Computed values

formula; case; theory; remark; total in-plane IR intensity per cell (both components added) [km/mol]
α-cristobalite SiO2(101) surface with 4.9 single silanol groups per nm²; "band of the O-H stretch of weakly hydrogen-bonded OH bonded to Si (the higher in wavenumber of 2 such; 3 modes per cell) at the reacting site before the step O-H* + HfBr4 → O-HfBr3* + HBr, 1.6 nm² surface cell"; DFT (PBEsol); "not checked against measurements; rough, from few k-points"; 1200